First-principles data

Q: What does r2SCAN ΔSCF on r2SCAN+rVV10 geometries give for an S atom (bonded to 2 C, and to Hf of the surface) of intact adsorbed thiophene on bare monoclinic HfO2(-111) (coverage 0.76 per nm²) (remark: not checked against measurements)?
A: The core-level S 2p3/2 binding-energy shift (relative to S bonded to 2 C in gaseous thiophene) is -0.13 eV, the initial-state part of the S 2p3/2 shift (relative to S bonded to 2 C in gaseous thiophene) is 1.20 eV and the final-state (screening) part of the S 2p3/2 shift (relative to S bonded to 2 C in gaseous thiophene) is -1.33 eV.

Q: What does r2SCAN ΔSCF on r2SCAN+rVV10 geometries give for an S atom (in C2H5S; bonded to C, and to Al of the surface; accepting an H bond from O) of reacted EtSH (split into C2H5S (on Al) and H (on O)) on bare α-Al2O3(1-102) (coverage 0.82 per nm²) (remark: not checked against measurements; other products may be lower)?
A: The core-level S 2p3/2 binding-energy shift (relative to S bonded to H and C in gaseous EtSH) is -2.50 eV, the initial-state part of the S 2p3/2 shift (relative to S bonded to H and C in gaseous EtSH) is -0.93 eV and the final-state (screening) part of the S 2p3/2 shift (relative to S bonded to H and C in gaseous EtSH) is -1.57 eV.